Computed values

Calculations on Hhfac adsorbed on Al-terminated θ-CuAl2(001) (Hhfac: hexafluoroacetylacetone (enol)) with rev-vdW-DF2 (remark: this method missed its lab check) yield an adsorption energy (negative values indicate binding) of -3.00 eV and an E_f (vs. H2O(g), CH4(g), HF(g), H2(g)) of 6.75 eV.